With PBEsol+DMFT, we obtain for hexagonal TiB<sub>2</sub> a largest lasting moment of a d shell in the paramagnet of 0.058 μB, a largest instantaneous moment of a d shell of 1.552 μB and a mass enhancement of the quasiparticles of 1.087.
Calculations on PdCuAsO [P4/nmm] with PBEsol+DMFT yield a largest lasting moment of a d shell in the paramagnet of 0.399 μB, a largest instantaneous moment of a d shell of 0.864 μB and a mass enhancement of the quasiparticles of 1.777.
With PBEsol+DMFT, we obtain for rhombohedral W<sub>2</sub>MoB<sub>6</sub> [No. 166] a largest lasting moment of a d shell in the paramagnet of 0.164 μB, a largest instantaneous moment of a d shell of 1.747 μB and a mass enhancement of the quasiparticles of 1.052.
With PBEsol+DMFT, we obtain for W2RuAl [Cmmm] a largest lasting moment of a d shell in the paramagnet of 0.134 μB, a largest instantaneous moment of a d shell of 1.526 μB and a mass enhancement of the quasiparticles of 1.073.
With PBEsol+DMFT, we obtain for tetragonal InTiHf [No. 129] a largest lasting moment of a d shell in the paramagnet of 0.249 μB, a largest instantaneous moment of a d shell of 1.651 μB and a mass enhancement of the quasiparticles of 1.156.
Calculations on monoclinic MoTeS<sub>4</sub> [No. 10] (+1% biaxial strain parallel to (100)) with PBEsol+DMFT yield a largest lasting moment of a d shell in the paramagnet of 1.742 μB and a largest instantaneous moment of a d shell of 2.350 μB.
Calculations on Nb3WO8 [Pm-3m] (+2.4% uniaxial strain along [111]) with PBEsol+DMFT yield a largest lasting moment of a d shell in the paramagnet of 1.437 μB, a largest instantaneous moment of a d shell of 1.889 μB and a mass enhancement of the quasiparticles of 3.324.
With PBEsol+DMFT, we obtain for cubic AlFeCo<sub>2</sub> [No. 225] (biaxially strained by -3% in the (001) plane, cell otherwise fixed) a largest lasting moment of a d shell in the paramagnet of 2.467 μB and a largest instantaneous moment of a d shell of 2.703 μB.
Calculations on NiSi2 [Fm-3m] (+2.4% biaxial strain in the (111) plane) with PBEsol+DMFT yield a largest lasting moment of a d shell in the paramagnet of 0.034 μB, a largest instantaneous moment of a d shell of 0.980 μB and a mass enhancement of the quasiparticles of 1.069.
Calculations on tetragonal AlGa<sub>2</sub>Ti [No. 119] with PBEsol+DMFT yield a largest lasting moment of a d shell in the paramagnet of 0.129 μB, a largest instantaneous moment of a d shell of 1.653 μB and a mass enhancement of the quasiparticles of 1.127.
Calculations on TaRu3B [Pm-3m] with PBEsol+DMFT yield a largest lasting moment of a d shell in the paramagnet of 0.062 μB, a largest instantaneous moment of a d shell of 1.497 μB and a mass enhancement of the quasiparticles of 1.168.
With PBEsol+DMFT, we obtain for trigonal CuNb<sub>2</sub>CS<sub>2</sub> [No. 156] (-1.5% biaxial strain parallel to (11-20)) a largest lasting moment of a d shell in the paramagnet of 0.071 μB, a largest instantaneous moment of a d shell of 1.673 μB and a mass enhancement of the quasiparticles of 1.066.
Calculations on tetragonal NbSiAs [No. 129] with PBEsol+DMFT yield a largest lasting moment of a d shell in the paramagnet of 0.000 μB, a largest instantaneous moment of a d shell of 1.702 μB and a mass enhancement of the quasiparticles of 1.057.
With PBEsol+DMFT, we obtain for tetragonal Hg<sub>2</sub>V [No. 139] a largest lasting moment of a d shell in the paramagnet of 2.712 μB and a largest instantaneous moment of a d shell of 3.124 μB.
With PBEsol+DMFT, we obtain for hexagonal GaTi<sub>3</sub>N<sub>2</sub> [No. 194] a largest lasting moment of a d shell in the paramagnet of 0.118 μB, a largest instantaneous moment of a d shell of 1.529 μB and a mass enhancement of the quasiparticles of 1.196.
With PBEsol+DMFT, we obtain for orthorhombic W<sub>2</sub>VTiN<sub>2</sub> [No. 44] a largest lasting moment of a d shell in the paramagnet of 0.154 μB, a largest instantaneous moment of a d shell of 1.780 μB and a mass enhancement of the quasiparticles of 1.138.